First-principles data

We ran isotropic Eliashberg theory in r2SCAN on ZrNb₅C₄ (C2/m) and found that its Tc (isotropic Migdal–Eliashberg) is 0.8 K.
We ran isotropic Eliashberg theory in r2SCAN on Ca₂Pd₃ (Immm) and found that its Tc (isotropic Migdal–Eliashberg) is 0.0 K.
When Nd₃Rh₃Si (C2/m) is calculated with isotropic Eliashberg theory in PBEsol, the Tc (isotropic Migdal–Eliashberg) is 0.6 K.
When Nb₄GaC₂ (Cmcm) is calculated with isotropic Eliashberg theory in r2SCAN, the Tc (isotropic Migdal–Eliashberg) is 0.7 K.